intermetallic CdNi5 (space group P-62m, #189) / DFT (LDA) / magnetization M: 0.3 μB per atom
Sr2LuFeO6 (space group Fm-3m) / TM (remark: not the ground state) / magnetization M: 0.3 μB per atom
Cs2CaMn2Te4 (space group C2/m), +0.8% biaxial strain in the (010) plane / DFT-PBEsol / magnetization M: 0.0 μB per atom
intermetallic ScMnAl (space group Imma, #74) / DFT-r2SCAN / magnetization M: 0.0 μB per atom